At the r2SCAN+rVV10 level, the etch step SF4(g) → 2 F (each on 1 Hf) + SF2 (on 1 O), with the surface's O-Hf formed, and Hf-O and Hf-O parted (SF4 breaking its S-F bond) on clean amorphous HfO2 surface (cell area 1.19 nm²) (remark: one patch of a glass that a learned potential made) shows a zero-point energy correction to the reaction energy, from separated reactants to product of 0.00 eV. According to r2SCAN+rVV10, the reaction O-H* + Zr(NMe2)4 → O-Zr(NMe2)3* + HNMe2 (first ligand exchange) on a-InGaZnO4 slab with a surface OH concentration of 6.9 per nm² (simulation cell of area 1.16 nm²) (remark: one patch of a glass that a learned potential made) has a ZPE correction to the reaction energy from separated reactants to separated products of 0.02 eV. According to r2SCAN+rVV10, the reaction TiCl3* → TiCl2* + Cl* (further dissociation; following TiCl4 → TiCl3* + Cl*; the grafted Ti is bonded to two Ge of the surface) on bare Ge(100), with buckled dimers (p(2×2)) (1.28 nm² cell) (remark: a state may be no true minimum) has a ZPE(final state) − ZPE(initial state) of -0.01 eV. According to r2SCAN+rVV10, the etch step (*N)2(*NH)Si(CF3) + HF(g) → (*N)2SiF(CF3) + *NH2 (HF breaking the Si-N back bond (to *NH)) on β-phase Si3N4 (0001) surface functionalized with NH2 at 6.0 groups/nm² and NH at 6.0 groups/nm² (in-plane cell area of 1.50 nm²) (remark: the path runs on past a lower adduct) has a ZPE correction to the reaction energy (separated reactants → product) of 0.11 eV.